First-principles data

HSE06 hybrid DFT predicts that Sc on Hf's site next to Y on Hf's site in HfZrO4 (Pc) (polar orthorhombic phase, Hf and Zr in alternate (001) planes, charge -1, spin 1/2, about C1 symmetry, nucleus: O with 1 Sc at 2.05 Å, 1 Zr at 2.14 Å, 1 O at 2.33 Å and 1 Y at 2.43 Å, with the most spin) (remark: this charge is never the stable one) has a ¹⁷O principal hyperfine coupling constant (smallest in magnitude) of 35.2 MHz, an intermediate-magnitude principal value of the ¹⁷O hyperfine tensor of 36.3 MHz, a largest-magnitude principal value of the ¹⁷O hyperfine tensor of -223 MHz and a core-polarization contribution to the ¹⁷O isotropic hyperfine coupling constant of 74.2 MHz.
HSE06 hybrid DFT gives a pair made of a N-for-O substitution and a Si-for-Zr substitution in monoclinic ZrO2 (P21/c) (charge +2, spin 1/2, on the O site with 3 Zr at a mean 2.09 Å, about C1 symmetry, nucleus: O with 3 Zr at 2.05 to 2.15 Å, 2.69 Å from the atom with the most spin) a ¹⁷O principal hyperfine coupling constant (smallest in magnitude) of -0.74 MHz, an intermediate-magnitude principal value of the ¹⁷O hyperfine tensor of -1.10 MHz, a largest-magnitude principal value of the ¹⁷O hyperfine tensor of -6.92 MHz and a core-polarization contribution to the ¹⁷O isotropic hyperfine coupling constant of 1.40 MHz.